{"compound": "AuRh2Zr2", "space_group": "P4/mbm", "method": "DFT (PBEsol)", "elastic stiffness c33 [GPa]": 205.0, "elastic stiffness c44 [GPa]": 65.23, "ν (Hill average)": 0.369, "polycrystalline longitudinal elastic wave velocity vl [km/s]": 4.657, "polycrystalline shear wave velocity [km/s]": 2.122, "Debye temperature from elastic constants [K]": 274.2}
{"compound": "ordered Sc1.5In0.5N", "space_group": "P6_3/mmc", "method": "DFT (PBEsol)", "elastic stiffness c33 [GPa]": 251.1, "elastic stiffness c44 [GPa]": 80.22, "ν (Hill average)": 0.212}
{"compound": "RuSn2", "space_group": "I4/mcm", "method": "DFT (PBEsol)", "elastic stiffness c33 [GPa]": 223.5, "elastic stiffness c44 [GPa]": 66.08, "ν (Hill average)": 0.282, "polycrystalline longitudinal elastic wave velocity vl [km/s]": 4.853, "polycrystalline shear wave velocity [km/s]": 2.674, "Debye temperature from elastic constants [K]": 331.1}
{"compound": "Co2Ga3", "space_group": "P-3m1", "method": "HSE06 hybrid DFT", "elastic stiffness c33 [GPa]": 332.3, "elastic stiffness c44 [GPa]": 53.45, "ν (Hill average)": 0.310}
{"compound": "Hf2PdP2", "space_group": "P63/mmc", "method": "DFT (PBEsol)", "elastic stiffness c33 [GPa]": 206.2, "elastic stiffness c44 [GPa]": 93.75, "ν (Hill average)": 0.333, "polycrystalline longitudinal elastic wave velocity vl [km/s]": 4.949, "polycrystalline shear wave velocity [km/s]": 2.480, "Debye temperature from elastic constants [K]": 324.8}
{"compound": "AlAs2Zr6", "space_group": "P-62m", "method": "r2SCAN meta-GGA", "elastic stiffness c33 [GPa]": 174.4, "elastic stiffness c44 [GPa]": 78.28, "ν (Hill average)": 0.269, "polycrystalline longitudinal elastic wave velocity vl [km/s]": 5.711, "polycrystalline shear wave velocity [km/s]": 3.210, "Debye temperature from elastic constants [K]": 389.3}
{"compound": "Zr2NbCN2", "space_group": "I4/mmm", "method": "DFT (PBEsol)", "elastic stiffness c33 [GPa]": 557.6, "elastic stiffness c44 [GPa]": 136.5, "ν (Hill average)": 0.238, "polycrystalline longitudinal elastic wave velocity vl [km/s]": 8.256, "polycrystalline shear wave velocity [km/s]": 4.839, "Debye temperature from elastic constants [K]": 706.1}
{"compound": "RuSn3Y", "space_group": "I4mm", "method": "DFT (PBEsol)", "elastic stiffness c33 [GPa]": 126.4, "elastic stiffness c44 [GPa]": 6.14, "ν (Hill average)": 0.420, "polycrystalline longitudinal elastic wave velocity vl [km/s]": 3.765, "polycrystalline shear wave velocity [km/s]": 1.398, "Debye temperature from elastic constants [K]": 164.3}
{"compound": "Y4Ge2N", "space_group": "I4/mmm", "method": "DFT (PBEsol)", "elastic stiffness c33 [GPa]": 160.0, "elastic stiffness c44 [GPa]": 34.48, "ν (Hill average)": 0.264, "polycrystalline longitudinal elastic wave velocity vl [km/s]": 5.306, "polycrystalline shear wave velocity [km/s]": 3.004, "Debye temperature from elastic constants [K]": 353.9}
{"compound": "Y3PdAl3Si2", "space_group": "P-62m", "method": "DFT (PBEsol)", "elastic stiffness c33 [GPa]": 188.8, "elastic stiffness c44 [GPa]": 97.29, "ν (Hill average)": 0.230, "polycrystalline longitudinal elastic wave velocity vl [km/s]": 6.193, "polycrystalline shear wave velocity [km/s]": 3.665, "Debye temperature from elastic constants [K]": 453.6}
{"compound": "CdSn4Te5", "space_group": "I4", "method": "DFT (PBEsol)", "elastic stiffness c33 [GPa]": 122.2, "elastic stiffness c44 [GPa]": 14.15, "ν (Hill average)": 0.284, "polycrystalline longitudinal elastic wave velocity vl [km/s]": 3.464, "polycrystalline shear wave velocity [km/s]": 1.901, "Debye temperature from elastic constants [K]": 202.7}
{"compound": "C2SV4Zn", "space_group": "P-6m2", "method": "DFT (PBEsol)", "elastic stiffness c33 [GPa]": 290.8, "elastic stiffness c44 [GPa]": 132.3, "ν (Hill average)": 0.229, "polycrystalline longitudinal elastic wave velocity vl [km/s]": 7.690, "polycrystalline shear wave velocity [km/s]": 4.559, "Debye temperature from elastic constants [K]": 670.7}
{"compound": "Ga2MgSrZn", "space_group": "I-4m2", "method": "HSE06 hybrid DFT", "elastic stiffness c33 [GPa]": 86.51, "elastic stiffness c44 [GPa]": 38.12, "ν (Hill average)": 0.210}
{"compound": "C8La", "space_group": "P6/mmm", "method": "DFT (PBEsol)", "elastic stiffness c33 [GPa]": 201.3, "elastic stiffness c44 [GPa]": 19.99, "ν (Hill average)": 0.264}
{"compound": "Al3NbTi2", "space_group": "P-3m1", "method": "DFT (PBEsol)", "elastic stiffness c33 [GPa]": 287.1, "elastic stiffness c44 [GPa]": 44.96, "ν (Hill average)": 0.302, "polycrystalline longitudinal elastic wave velocity vl [km/s]": 6.541, "polycrystalline shear wave velocity [km/s]": 3.484, "Debye temperature from elastic constants [K]": 459.4}
{"compound": "LaScCu4", "space_group": "P6/mmm", "method": "DFT (PBEsol)", "elastic stiffness c33 [GPa]": 99.23, "elastic stiffness c44 [GPa]": 18.37, "ν (Hill average)": 0.370, "polycrystalline longitudinal elastic wave velocity vl [km/s]": 4.173, "polycrystalline shear wave velocity [km/s]": 1.893, "Debye temperature from elastic constants [K]": 245.1}
{"compound": "Al2SeSi", "space_group": "I-42d", "method": "r2SCAN meta-GGA", "elastic stiffness c33 [GPa]": 103.2, "elastic stiffness c44 [GPa]": 45.75, "ν (Hill average)": 0.268, "polycrystalline longitudinal elastic wave velocity vl [km/s]": 6.319, "polycrystalline shear wave velocity [km/s]": 3.560, "Debye temperature from elastic constants [K]": 412.5}
{"compound": "Mo8W", "space_group": "I4/mmm", "method": "DFT (PBEsol)", "elastic stiffness c33 [GPa]": 502.5, "elastic stiffness c44 [GPa]": 112.0, "ν (Hill average)": 0.301, "polycrystalline longitudinal elastic wave velocity vl [km/s]": 6.346, "polycrystalline shear wave velocity [km/s]": 3.386, "Debye temperature from elastic constants [K]": 452.9}
{"compound": "Ni2Ta5Ti", "space_group": "P-4m2", "method": "HSE06 hybrid DFT", "elastic stiffness c33 [GPa]": 397.6, "elastic stiffness c44 [GPa]": 78.86, "ω_max(Γ) of the simulation cell [1/cm]": 361.6, "ν (Hill average)": 0.284, "polycrystalline longitudinal elastic wave velocity vl [km/s]": 4.974, "polycrystalline shear wave velocity [km/s]": 2.731}
{"compound": "CrMo4Nb", "space_group": "P4/mmm", "method": "DFT (PBEsol)", "elastic stiffness c33 [GPa]": 449.6, "elastic stiffness c44 [GPa]": 82.46, "ν (Hill average)": 0.322, "polycrystalline longitudinal elastic wave velocity vl [km/s]": 6.394, "polycrystalline shear wave velocity [km/s]": 3.279, "Debye temperature from elastic constants [K]": 443.3}
{"compound": "Y3Ru2Zn", "space_group": "P4/mmm", "method": "DFT (PBEsol)", "elastic stiffness c33 [GPa]": 132.3, "elastic stiffness c44 [GPa]": 39.00, "ν (Hill average)": 0.309, "polycrystalline longitudinal elastic wave velocity vl [km/s]": 4.495, "polycrystalline shear wave velocity [km/s]": 2.365, "Debye temperature from elastic constants [K]": 290.1}
{"compound": "TaCrGe", "space_group": "P-62m", "method": "r2SCAN meta-GGA", "elastic stiffness c33 [GPa]": 312.5, "elastic stiffness c44 [GPa]": 151.8, "ν (Hill average)": 0.289, "polycrystalline longitudinal elastic wave velocity vl [km/s]": 5.626, "polycrystalline shear wave velocity [km/s]": 3.064, "Debye temperature from elastic constants [K]": 418.0}
{"compound": "Rh4Sn3Sr2Zn", "space_group": "P-4m2", "method": "DFT (PBEsol)", "elastic stiffness c33 [GPa]": 144.4, "elastic stiffness c44 [GPa]": 33.15, "ν (Hill average)": 0.362}
{"compound": "MgHgPbSiP4", "space_group": "I-4", "method": "r2SCAN meta-GGA", "elastic stiffness c33 [GPa]": 95.21, "elastic stiffness c44 [GPa]": 42.07, "excess enthalpy over a mechanical mixture of I-4 MgHgSi2P4 and I-4 MgHgPb2P4 [meV/atom]": 1.808, "ν (Hill average)": 0.294, "polycrystalline longitudinal elastic wave velocity vl [km/s]": 4.607, "polycrystalline shear wave velocity [km/s]": 2.489}